At the r2SCAN meta-GGA level, Mg6SiO8 (space group Fm-3m) shows a calculated energy gap of 5.86 eV. According to an optimally tuned hybrid with spin-orbit coupling, BaTaVO6 (space group Pmc21) has a calculated energy gap of 2.73 eV.